Computed values

GeSiC2 (space group P-4m2), +2% biaxial strain in the (100) plane | DFT (PBEsol) | unit-cell parameter c 4.541 Å | ρ_calc 4.518 g/cm³ | mean NN distance 1.930 Å | minimum distance from Ge to its nearest neighbors 1.979 Å | largest Ge–ligand distance in the first coordination shell 1.998 Å | strain perpendicular to the (100) plane -0.594 %
BeZn2S3 (space group P3m1), +2% biaxial strain in the (10-10) plane | DFT (PBEsol) | unit-cell parameter c 9.209 Å | ρ_calc 3.632 g/cm³ | mean NN distance 2.218 Å | minimum distance from Zn to its nearest neighbors 2.298 Å | largest Zn–ligand distance in the first coordination shell 2.343 Å | strain perpendicular to the (10-10) plane -1.527 %
rutile zinc fluoride | DFT (PBEsol) | unit-cell parameter c 3.139 Å | ρ_calc 4.908 g/cm³ | average bond length from Zn to its 6 closest atoms 2.039 Å; vs experiment: a = 4.715, c = 3.131 Å, density = 4.9 g/cm³ (tetragonal)
2H-silicon carbide (space group P63mc), (10-10) in-plane biaxial strain of -0.5% | DFT (PBEsol) | unit-cell parameter c 5.023 Å | ρ_calc 3.247 g/cm³ | mean NN distance 1.878 Å | minimum distance from Si to its nearest neighbors 1.878 Å | largest Si–ligand distance in the first coordination shell 1.889 Å | strain perpendicular to the (10-10) plane 0.165 %; vs experiment: unstrained SiC (2H wurtzite, P63mc): density = 3.2 g/cm³ (single crystal, X-ray density, X-ray diffraction); unstrained SiC (2H, P63mc): a = 3.076, c = 5.058 Å